| formula | space group | theory | mean distance from the Sc site to its 10 nearest neighbours [Å] |
|---|---|---|---|
| monoclinic ScBr2I | #12 | r2SCAN+rVV10 | 3.186 |